Simulation summary

When hexagonal BiI in P63/mmc is calculated with r2SCAN+D3(BJ) (remark: doubtful), the density of states within about 0.2 eV of the Fermi level is 1.068 states/eV per atom.
When cubic HfFe2 in Fd-3m (spin polarization neglected) is calculated with PBE, the density of states within about 0.2 eV of the Fermi level is 1.640 states/eV per atom.
We ran rev-vdW-DF2 on cubic In in Im-3m and found that its density of states within about 0.2 eV of the Fermi level is 0.469 states/eV per atom, its elastic constant C11 is 35.77 GPa, its elastic constant C12 is 35.79 GPa and its elastic constant C44 is 9.97 GPa.
We ran WC on rhombohedral InCu3O2 in R-3m and found that its density of states within about 0.2 eV of the Fermi level is 0.081 states/eV per atom.
When monoclinic CrFeCl4 in Cm (-2.4% biaxial strain parallel to (001)) is calculated with LDA, the density of states within about 0.2 eV of the Fermi level is 0.701 states/eV per atom, the spin polarisation near the Fermi level is -15.30 %, the largest spin moment on one atom is 3.620 μB, the energy relative to the unstrained cell is 7.274 meV/atom and the mean in-plane stress, positive in tension is -2.473 GPa.
We ran PBE+D3(BJ) on hexagonal IrS2 in P63/mmc and found that its density of states within about 0.2 eV of the Fermi level is 0.799 states/eV per atom, its shear modulus (Hill average) is 25.46 GPa, its Young's modulus (Hill average) is 67.77 GPa and its energy relative to the Pnma structure is 568.4 meV/atom.
We ran PBE+rVV10L on tetragonal Co6PtNi in P4/mmm and found that its density of states within about 0.2 eV of the Fermi level is 1.130 states/eV per atom, its spin polarisation near the Fermi level is -71.83 % and its largest spin moment on one atom is 1.732 μB.
We ran r2SCAN on Cu6GaPb in Pmm2 (-3% uniaxial strain along [100], other dimensions held) and found that its density of states within about 0.2 eV of the Fermi level is 0.273 states/eV per atom.
When hexagonal Ti9Nb in P-6m2 (ε_[0001] = +1.5%, uniaxial) is calculated with r2SCAN, the density of states within about 0.2 eV of the Fermi level is 1.083 states/eV per atom, the energy relative to the unstrained cell is 1.729 meV/atom and the uniaxial stress, positive in tension is 2.329 GPa.
We ran r2SCAN on orthorhombic TiMnGa2 in Cmmm and found that its density of states within about 0.2 eV of the Fermi level is 0.551 states/eV per atom, its spin polarisation near the Fermi level is 8.61 % and its largest spin moment on one atom is 3.195 μB.
We ran PBEsol on orthorhombic Pb2TiNbO6 in Amm2 and found that its density of states within about 0.2 eV of the Fermi level is 0.277 states/eV per atom.
We ran WC on hexagonal LaPt3Ga2 in P6/mmm (+3% biaxial strain parallel to (0001)) and found that its density of states within about 0.2 eV of the Fermi level is 0.413 states/eV per atom, its energy relative to the unstrained cell is 24.91 meV/atom and its mean in-plane stress, positive in tension is 6.988 GPa.
When trigonal TaWSSe3 in P3m1 (-0.75% biaxial strain parallel to (0001)) is calculated with PBE, the density of states within about 0.2 eV of the Fermi level is 0.442 states/eV per atom.
When tetragonal CuSn3 in P4/mmm is calculated with PBEsol, the density of states within about 0.2 eV of the Fermi level is 0.432 states/eV per atom, the mean Fermi velocity is 10.90 10⁵ m/s, the Drude plasma energy (mean over directions) is 9.216 eV, the Drude plasma energy (in the basal plane) is 9.490 eV, the Drude plasma energy (along c) is 8.641 eV and the resistivity times mean free path, ρλ (mean over directions) is 7.705 10⁻¹⁶ Ω m².
When MgAg2In in Fm-3m is calculated with LDA (remark: doubtful: the k-mesh, or the interpolation on it, may be too coarse), the density of states within about 0.2 eV of the Fermi level is 0.216 states/eV per atom and the mean Fermi velocity is 13.95 10⁵ m/s.
When RuCu in P4/mmm is calculated with r2SCAN, the density of states within about 0.2 eV of the Fermi level is 1.295 states/eV per atom and the mean Fermi velocity is 3.890 10⁵ m/s.
When monoclinic PtCoNi2Ge2Si2 in Pm is calculated with rSCAN, the density of states within about 0.2 eV of the Fermi level is 0.275 states/eV per atom.
We ran revPBE on cubic AuAgGa2 in Fm-3m (at 12 GPa) and found that its density of states within about 0.2 eV of the Fermi level is 0.379 states/eV per atom and its mean Fermi velocity is 10.56 10⁵ m/s.
When rhombohedral C3Si5 in R3m is calculated with r2SCAN, the density of states within about 0.2 eV of the Fermi level is 0.187 states/eV per atom.
We ran PBE on orthorhombic HfTiSi2 in Pmc21 (+0.75% biaxial strain parallel to (001)) and found that its density of states within about 0.2 eV of the Fermi level is 0.281 states/eV per atom, its energy relative to the unstrained cell is 1.432 meV/atom and its mean in-plane stress, positive in tension is 1.994 GPa.
When cubic ReCoCuPb in F-43m (with the lattice vectors of MnCoCuPb) is calculated with WC, the density of states within about 0.2 eV of the Fermi level is 0.899 states/eV per atom, the mean Fermi velocity is 2.420 10⁵ m/s, the spin polarisation near the Fermi level is -7.74 % and the largest spin moment on one atom is 1.173 μB.
When monoclinic Pt4GeSi3 in Pm is calculated with PBEsol, the density of states within about 0.2 eV of the Fermi level is 0.236 states/eV per atom.
We ran LDA on monoclinic SnGe3Te4 in Pm and found that its density of states within about 0.2 eV of the Fermi level is 0.050 states/eV per atom.
We ran LDA on Ru2GeSi in Fm-3m and found that its density of states within about 0.2 eV of the Fermi level is 0.176 states/eV per atom and its mean Fermi velocity is 8.668 10⁵ m/s.
We ran rev-vdW-DF2 on rhombohedral PbSi4CGe4 in R3m (at 6 GPa) and found that its density of states within about 0.2 eV of the Fermi level is 0.235 states/eV per atom.
We ran WC on rhombohedral CrMoCN in R3m and found that its density of states within about 0.2 eV of the Fermi level is 0.402 states/eV per atom, its mean Fermi velocity is 3.432 10⁵ m/s, its spin polarisation near the Fermi level is -14.27 % and its largest spin moment on one atom is 1.484 μB.
We ran LDA on TiS in P63/mmc (+2.25% biaxial strain in the (0001) plane, other dimensions held) and found that its density of states within about 0.2 eV of the Fermi level is 0.661 states/eV per atom, its mean Fermi velocity is 2.732 10⁵ m/s, its energy relative to the unstrained cell is 14.44 meV/atom and its mean in-plane stress, positive in tension is 6.882 GPa.
We ran PBEsol on monoclinic MoAs2 in C2/m (shear strain of +3.6% between the [001] and [010] directions) and found that its density of states within about 0.2 eV of the Fermi level is 0.338 states/eV per atom, its energy relative to the unstrained cell is 5.223 meV/atom and its shear stress is 2.768 GPa.
We ran WC on FeIrPt2 in Fm-3m and found that its density of states within about 0.2 eV of the Fermi level is 1.236 states/eV per atom, its mean Fermi velocity is 2.966 10⁵ m/s, its spin polarisation near the Fermi level is -7.31 % and its largest spin moment on one atom is 2.983 μB.
We ran PBEsol on hexagonal TaVN2 in P-6m2 (at 6 GPa) and found that its density of states within about 0.2 eV of the Fermi level is 0.093 states/eV per atom.
We ran WC on AuInSn2 in P-3m1 and found that its density of states within about 0.2 eV of the Fermi level is 0.359 states/eV per atom and its mean Fermi velocity is 9.340 10⁵ m/s.
When B20 NiSi in P213 is calculated with LDA (VWN), the density of states within about 0.2 eV of the Fermi level is 0.341 states/eV per atom.